First-principles data

1. 2-atom Sn cluster adsorbed on Si(111) whose top Si atoms each carry one CH3, lowest form found, unreacted with the surface: r2SCAN+rVV10 (remark: this method missed its lab check) −E_form per atom of the adsorbed cluster, relative to isolated adatoms (positive = stable) 1.02 eV, detachment energy of one atom to an isolated adatom 2.03 eV, binding energy per atom relative to free atoms (positive = bound) 1.44 eV